DFT results

When BaSrY2O5 (Cm) is calculated with hybrid DFT (HSE06), the calculated VBM–CBM gap is 4.66 eV.
When SrCaW2O8 (P2, No. 3) is calculated with DFT (PBEsol), the static dielectric constant κ is 15.0.
We ran r²SCAN+D3(BJ) on Tl substituting for Ga in ZrAuGaSn (Pmmm) (1 in 8) and found that its near-Fermi-level density of states (DOS, window half-width ≈ 0.4 eV) is 0.402 states/eV per atom.
When the neutral Ru self-interstitial (Ru_i) in Fr2RuF6 (P-3m1, No. 164) (27-atom cell, μi = μi(pure element)) is calculated with r²SCAN+rVV10 (remark: doubtful: it includes the strain energy of another functional's geometry), the formation energy is 4.34 eV.
When O substituting for N in Hf2ZrN (Cmmm) (1 in 9) is calculated with hybrid DFT (HSE06), the near-Fermi-level density of states (DOS, window half-width ≈ 0.4 eV) is 0.335 states/eV per atom.
We ran hybrid DFT (HSE06) on Pb2SnSSe2 (P-3m1, No. 164) (remark: doubtful) and found that its hole effective mass (harmonic mean over directions) is 0.105 m₀.
We ran LAK on Mg2Cu3Si (P63/mmc) and found that its near-Fermi-level density of states (DOS, window half-width ≈ 0.4 eV) is 0.217 states/eV per atom.
When Sr2Ni2GeSi (P4mm) is calculated with MACE-MPA-0 (machine-learned potential) (remark: doubtful: it relaxed to a cell whose proportions differ from the given one's by over 8%), the volume is 22.9 Å³/atom.
When the neutral Se vacancy (V_Se) (site 1 of 2) in Hf2NbSe2Te4 (P3m1, No. 156) (36 atoms/cell) is calculated with r²SCAN+D3(BJ)+SOC, the near-Fermi-level density of states (DOS, window half-width ≈ 0.4 eV) is 0.439 states/eV per atom.
We ran DFT (PBEsol) on an In atom occupying an Al lattice site (In_Al) (site 1 of 2) in PuAl3 (R-3m, No. 166) (x_In = 11.1%) (remark: not the ground state) and found that its unit-cell parameter a is 6.112 Å, its length of lattice vector c is 21.45 Å, its ⟨dNN⟩ (dopant site, 12-fold coordination) is 3.026 Å and its relative change in volume per atom is 3.360 %.
We ran OFR2 on an In atom occupying a vanadium lattice site (In_V) in C15 TaV2 (Fd-3m, No. 227) (1 out of 16) (remark: doubtful: it includes the strain energy of another functional's geometry) and found that its substitution energy E_sub is 0.52 eV.
When AgAl3(110) (P4/nmm, No. 129) (6.1 Å thick film) is calculated with DFT (r2SCAN), the E_surf is 1.06 J m-2.
We ran hybrid DFT (HSE06) on neutral Yb on the Zn site (Yb_Zn) (site 1 of 3) in YbZn11 (I41/amd, No. 141) (24-atom simulation cell, Yb-rich chemical potentials) (remark: doubtful: it includes the strain energy of another functional's geometry) and found that its formation energy is 0.88 eV.
When the neutral Rh vacancy (V_Rh) (site 1 of 2) in La5Rh2Au (Fmmm, No. 69) (32 atoms/cell) is calculated with DFT (r2SCAN), the avg. 1NN radial relaxation around the defect (+ outward, − inward) is 0.073 Å and the largest displacement of a host atom is 0.192 Å.
When the neutral Pt vacancy (V_Pt) (next to 6 Mg and 6 Pt) in MgPt2 (I41/amd, No. 141) (24 atoms/cell) is calculated with DFT (r2SCAN), the near-Fermi-level density of states (DOS, window half-width ≈ 0.4 eV) is 0.467 states/eV per atom.
We ran DFT (r2SCAN) on a (100)-oriented slab of SrMg2Ag4 (around 11 Å in thickness, indices relative to the ordered structure's axes, outermost Ag exchanged for Zn) and found that its near-Fermi-level density of states (DOS, window half-width ≈ 0.2 eV) is 0.370 states/eV per atom.